DFT results

rhombohedral Pd2AuBi4 intermetallic (No. 166), (10-11)-oriented surface, 11.8 Å film
functional: mBEEF
remark: doubtful: it includes the strain energy of another functional's geometry
surface energy γ: 0.46 J/m^2